Formula & Case & Theory & Remark & Result \\
\hline
a-In-Zn-O (cation ratio In:Zn = 1:3) & Zn atom (bonded to 5 O; 3.01 Å from the defect) at interstitial H (charge -1; as H on metal; nearest metals Zn at 1.7 Å, Zn at 1.8 Å, Zn at 2.5 Å, Zn at 2.6 Å and Zn at 3.0 Å) & DFT-r2SCAN & such values missed their lab check; a learned potential made the glass; usually not the lowest form at this charge; includes a lasting rearrangement of the glass & ⁶⁷Zn NQCC (C_Q) 21.5 MHz; asymmetry ηQ of the quadrupole coupling tensor 0.19 \\
gaseous HfCl4(NH3) & name: amminetetrachlorohafnium & ωB97X-D3(BJ) & - & ZPVE 1.197 eV \\